First-principles data

hexagonal beryllium oxide (#176) by LDA → energy relative to the P42/mnm structure 65.85 meV/atom